Calculated properties

r²SCAN with HSE06 band edges gives Pb on Li's site in ferroelectric LiTaO3 (R3c) (with the pure elements as reservoirs) (remark: not checked against measurements) a defect formation energy at mid-gap of 3.53 eV and a ground-state defect charge for E_F − E_V = E_g/2 of 1 e.
r²SCAN with HSE06 band edges predicts that scandium at the yttrium position in Al3YN4 (Cm, No. 8) (ordered structure, atoms exchanged with the bulk elements) (remark: not checked against measurements) has a defect formation energy at mid-gap of -1.38 eV and a ground-state defect charge for E_F − E_V = E_g/2 of 0.00 e.
rev-vdW-DF2 with HSE06 band edges gives tellurium at the phosphorus position in zinc-blende AlP (F-43m, No. 216) (μ_i = μ_i(pure element) for every species) (remark: not checked against measurements) a defect formation energy at mid-gap of 0.72 eV and a ground-state defect charge for E_F − E_V = E_g/2 of 1 e.
HSE predicts that Sc on Ti's site in rhombohedral BaTiO3 (R3m) (with the pure elements as reservoirs) (remark: a hybrid suits this metal reservoir poorly; not checked against measurements) has a defect formation energy at mid-gap of 0.15 eV, a ground-state defect charge for E_F − E_V = E_g/2 of -1 e, a formation energy (charge +1, Fermi level at VBM) of 0.80 eV and a formation energy (charge -1, Fermi level at VBM) of 2.23 eV.
HSE gives the fluorine interstitial in ordered Ga0.75Al0.25P (P-43m, No. 215) (ordered structure, atoms exchanged with the bulk elements) (remark: a lower state may be missing; not checked against measurements) a defect formation energy at mid-gap of -2.17 eV, a ground-state defect charge for E_F − E_V = E_g/2 of -1 e, a formation energy (charge +1, Fermi level at VBM) of -2.03 eV and a formation energy (charge -1, Fermi level at VBM) of -1.03 eV.
r²SCAN with HSE06 band edges predicts that bismuth at the arsenic position in cubic BAs (F-43m, No. 216) (μ_i = μ_i(pure element) for every species) (remark: not checked against measurements) has a defect formation energy at mid-gap of 2.63 eV and a ground-state defect charge for E_F − E_V = E_g/2 of 0.00 e.
HSE predicts that the gold interstitial in rhombohedral Bi2Se3 (R-3m, No. 166) (μ_i = μ_i(pure element) for every species) (remark: a lower state may be missing; not checked against measurements) has a defect formation energy at mid-gap of 0.74 eV, a ground-state defect charge for E_F − E_V = E_g/2 of 1 e, a formation energy (charge +3, Fermi level at VBM) of 0.15 eV and a formation energy (charge +1, Fermi level at VBM) of 0.32 eV.
HSE gives cobalt at the gallium position in ordered Ga0.5Al0.5Sb (P-4m2, No. 115) (ordered structure, atoms exchanged with the bulk elements) (remark: a hybrid suits this metal reservoir poorly; not checked against measurements) a defect formation energy at mid-gap of 0.65 eV, a ground-state defect charge for E_F − E_V = E_g/2 of -1 e, a formation energy (charge 0, Fermi level at VBM) of 1.11 eV and a formation energy (charge -1, Fermi level at VBM) of 1.20 eV.
r²SCAN with HSE06 band edges gives Pd on B's site in Al7BN8 (Cm) (an ordered alloy, with the pure elements as reservoirs) (remark: not converged with the cell's size; not checked against measurements) a defect formation energy at mid-gap of 3.78 eV and a ground-state defect charge for E_F − E_V = E_g/2 of -1 e.
r²SCAN+rVV10 with HSE06 band edges gives magnesium at the bismuth position in rhombohedral Bi2Te3 (R-3m, No. 166) (μ_i = μ_i(pure element) for every species) (remark: not checked against measurements) a defect formation energy at mid-gap of -1.18 eV and a ground-state defect charge for E_F − E_V = E_g/2 of -1 e.
r²SCAN with HSE06 band edges predicts that gallium at the indium position in ordered In0.5Al0.5P (P-4m2, No. 115) (μ_i = μ_i(pure element) for every species) (remark: not checked against measurements) has a defect formation energy at mid-gap of -0.25 eV and a ground-state defect charge for E_F − E_V = E_g/2 of 0.00 e.
HSE predicts that interstitial Ni in Pb2ZrTiO6 (R3m) (with the pure elements as reservoirs) (remark: a lower state may be missing; a hybrid suits this metal reservoir poorly; not checked against measurements) has a defect formation energy at mid-gap of 0.46 eV.
rev-vdW-DF2 with HSE06 band edges gives Sc on Zr's site in HfZrO4 (P21) (an ordered alloy, with the pure elements as reservoirs) (remark: not checked against measurements) a defect formation energy at mid-gap of 0.53 eV and a ground-state defect charge for E_F − E_V = E_g/2 of -1 e.
HSE predicts that selenium at the oxygen position in alpha-TeO2 (μ_i = μ_i(pure element) for every species) (remark: not checked against measurements) has a defect formation energy at mid-gap of 3.21 eV, a ground-state defect charge for E_F − E_V = E_g/2 of 0.00 e, a formation energy (charge +2, Fermi level at VBM) of 0.39 eV, a formation energy (charge 0, Fermi level at VBM) of 3.21 eV and a formation energy (charge -2, Fermi level at VBM) of 9.66 eV.
rev-vdW-DF2 with HSE06 band edges gives niobium at the aluminum position in rhombohedral perovskite AlLaO3 (μ_i = μ_i(pure element) for every species) (remark: not checked against measurements) a defect formation energy at mid-gap of 1.16 eV and a ground-state defect charge for E_F − E_V = E_g/2 of 2 e.
rev-vdW-DF2 with HSE06 band edges predicts that the fluorine interstitial in stibnite Sb2S3 (μ_i = μ_i(pure element) for every species) (remark: a lower state may be missing; not checked against measurements) has a defect formation energy at mid-gap of -2.63 eV and a ground-state defect charge for E_F − E_V = E_g/2 of -1 e.
HSE predicts that carbon at the oxygen position in rutile TiO2 (μ_i = μ_i(pure element) for every species) (remark: an unsure finite-size correction; not checked against measurements) has a defect formation energy at mid-gap of -0.35 eV.
HSE predicts that the silver interstitial in fluorite CaF2 (μ_i = μ_i(pure element) for every species) (remark: a lower state may be missing; not checked against measurements) has a defect formation energy at mid-gap of 3.30 eV, a ground-state defect charge for E_F − E_V = E_g/2 of 1 e, a formation energy (charge +2, Fermi level at VBM) of -2.98 eV and a formation energy (charge +1, Fermi level at VBM) of -1.42 eV.
rev-vdW-DF2 with HSE06 band edges gives calcium at the aluminum position in Al2MgO4 spinel (μ_i = μ_i(pure element) for every species) (remark: not converged with the cell's size; not checked against measurements) a defect formation energy at mid-gap of 2.49 eV and a ground-state defect charge for E_F − E_V = E_g/2 of -1 e.
rev-vdW-DF2 with HSE06 band edges gives arsenic at the sulfur position in galena (PbS) (μ_i = μ_i(pure element) for every species) (remark: not checked against measurements) a defect formation energy at mid-gap of 1.33 eV and a ground-state defect charge for E_F − E_V = E_g/2 of -1 e.
r²SCAN+rVV10 with HSE06 band edges predicts that tellurium at the selenium position in cadmoselite (CdSe) (μ_i = μ_i(pure element) for every species) (remark: not checked against measurements) has a defect formation energy at mid-gap of 0.52 eV and a ground-state defect charge for E_F − E_V = E_g/2 of 0.00 e.
HSE predicts that bismuth at the dysprosium position in cubic Dy2O3 (8a site, 6-fold coordinated by O, average neighbour distance 2.28 Å, with elemental reservoirs) (remark: the guest's 4f shell is frozen; not checked against measurements) has a defect formation energy at mid-gap of 6.64 eV, a ground-state defect charge for E_F − E_V = E_g/2 of 0.00 e, a formation energy (charge +2, Fermi level at VBM) of 2.91 eV, a formation energy (charge 0, Fermi level at VBM) of 6.64 eV and a formation energy (charge -2, Fermi level at VBM) of 16.19 eV.
rev-vdW-DF2 with HSE06 band edges predicts that the aluminum interstitial in C-type La2O3 (μ_i = μ_i(pure element) for every species) (remark: a lower state may be missing; not checked against measurements) has a defect formation energy at mid-gap of -1.64 eV and a ground-state defect charge for E_F − E_V = E_g/2 of 3 e.
rev-vdW-DF2 with HSE06 band edges gives Fe on Si's site in HfSiO4 (I41/amd) (with the pure elements as reservoirs) (remark: not checked against measurements) a defect formation energy at mid-gap of 5.60 eV and a ground-state defect charge for E_F − E_V = E_g/2 of -1 e.
HSE gives phosphorus at the selenium position in ordered GeSe0.25S0.75 (P-1, No. 2) (ordered structure, atoms exchanged with the bulk elements) (remark: not checked against measurements) a defect formation energy at mid-gap of 0.83 eV, a ground-state defect charge for E_F − E_V = E_g/2 of -1 e, a formation energy (charge 0, Fermi level at VBM) of 1.46 eV and a formation energy (charge -1, Fermi level at VBM) of 1.65 eV.
HSE predicts that gold at the cadmium position in hexagonal CdS (μ_i = μ_i(pure element) for every species) (remark: a lower state may be missing; not checked against measurements) has a defect formation energy at mid-gap of 2.65 eV, a ground-state defect charge for E_F − E_V = E_g/2 of -1 e, a formation energy (charge +2, Fermi level at VBM) of 2.42 eV, a formation energy (charge 0, Fermi level at VBM) of 2.85 eV and a formation energy (charge -1, Fermi level at VBM) of 3.76 eV.
rev-vdW-DF2 with HSE06 band edges predicts that Ir on Mg's site in MgZn3Se4 (P-43m) (an ordered alloy, with the pure elements as reservoirs) (remark: not checked against measurements) has a defect formation energy at mid-gap of 4.84 eV and a ground-state defect charge for E_F − E_V = E_g/2 of 0.00 e.
rev-vdW-DF2 with HSE06 band edges predicts that interstitial Au in Ta3N5 (Cmcm) (with the pure elements as reservoirs) (remark: a lower state may be missing; not checked against measurements) has a defect formation energy at mid-gap of 1.75 eV and a ground-state defect charge for E_F − E_V = E_g/2 of 1 e.
HSE predicts that Pt on Mg's site in MgZnSe2 (P-4m2) (an ordered alloy, with the pure elements as reservoirs) (remark: a hybrid suits this metal reservoir poorly; not checked against measurements) has a defect formation energy at mid-gap of 3.79 eV, a ground-state defect charge for E_F − E_V = E_g/2 of 0.00 e, a formation energy (charge +1, Fermi level at VBM) of 2.95 eV, a formation energy (charge 0, Fermi level at VBM) of 3.79 eV, a formation energy (charge -1, Fermi level at VBM) of 5.70 eV and a formation energy (charge -2, Fermi level at VBM) of 8.44 eV.
r²SCAN+rVV10 with HSE06 band edges predicts that the gold interstitial in Bi3SbTe6 (R-3m, No. 166) (ordered structure, atoms exchanged with the bulk elements) (remark: a lower state may be missing; not checked against measurements) has a defect formation energy at mid-gap of 0.86 eV and a ground-state defect charge for E_F − E_V = E_g/2 of 1 e.
HSE gives calcium at the antimony position in BiSbTe3 (P2/m, No. 10) (ordered structure, atoms exchanged with the bulk elements) (remark: an unsure finite-size correction; not checked against measurements) a defect formation energy at mid-gap of -3.19 eV, a ground-state defect charge for E_F − E_V = E_g/2 of -1 e and a formation energy (charge -1, Fermi level at VBM) of -2.87 eV.
HSE predicts that magnesium at the bismuth position in orthorhombic Ta2Bi2SrO9 (Cmc21, No. 36) (μ_i = μ_i(pure element) for every species) (remark: not checked against measurements) has a defect formation energy at mid-gap of -2.02 eV, a ground-state defect charge for E_F − E_V = E_g/2 of -1 e, a formation energy (charge +1, Fermi level at VBM) of -2.32 eV and a formation energy (charge -1, Fermi level at VBM) of -0.14 eV.